First-principles data

Formula	Symmetry	System	Method	Remark	Result
cubic Mo3Al	Pm-3n	Si atom occupying an Al lattice site	RPBE	not checked against measurements	E_f − E_f,min for Si sites, Mo-rich limit bounded by zero native defect formation energy 0.00 eV; E_f − E_f,min for Si sites, Al-rich limit bounded by zero native defect formation energy 0.00 eV; relative formation energy of Si (most stable site = 0) at chemical potentials midway between the two limits 0.00 eV
trigonal Ni2Al3	P-3m1	Si atom occupying an Al lattice site, the 2d Al site	DFT (PBEsol)	not checked against measurements	E_f − E_f,min for Si sites, Ni-rich limit bounded by zero native defect formation energy 0.05 eV; E_f − E_f,min for Si sites, Al-rich limit bounded by zero native defect formation energy 0.08 eV; relative formation energy of Si (most stable site = 0) at chemical potentials midway between the two limits 0.05 eV